DFT results

- free-standing (010) slab of monoclinic (P21/c) HfO2 with 6 cation layers, 26 Å² surface cell, 2 × (one O swapped for 2 F) on each of the top and bottom faces: r2SCAN on r2SCAN+rVV10 geometries (remark: not checked against measurements) γ_surf (mean of both faces, relative to the crystal and free HF and H2O at 0 K) -1.20 J m⁻², E − E_ref (ref.: bulk monoclinic P21/c with isolated HF and H2O at 0 K) -328.8 meV per cation, energy of the exchange reaction between the bare film and HF, evolving H2O, per O replaced by 2 F (negative if exothermic) -2.272 eV, vacuum-level difference ΔE_vac between the two sides (absolute value) 0.00 eV
- a free-standing (001) film of 6 cation layers cut from antipolar orthorhombic (Pbca) ZrO2, indexed on a 10.1 × 5.3 × 5.1 Å cell, at -3% biaxial strain, bare: r2SCAN+rVV10 (remark: not checked against measurements) γ_surf (mean of both faces, relative to the equally strained crystal) 2.02 J m⁻², total energy minus that of the strain-free bulk P21/c structure 637.6 meV per cation, energy of the equally strained parent crystal relative to the unstrained bulk monoclinic (P21/c) phase 115.0 meV per cation, vacuum-level difference ΔE_vac between the two sides (absolute value) 0.00 eV
- free-standing (110) slab of monoclinic (P21/c) Hf0.5Zr0.5O2 with 8 cation layers, alternating Hf and Zr planes, bare surfaces: HSE06 on r2SCAN+rVV10 geometries (remark: not checked against measurements) γ_surf (mean of both faces) 1.44 J m⁻², ΔE_tot w.r.t. the bulk P21/c phase 429.0 meV per cation, bulk energy of the parent phase with respect to monoclinic P21/c bulk 0.1 meV per cation, vacuum-level difference ΔE_vac between the two sides (absolute value) 0.03 eV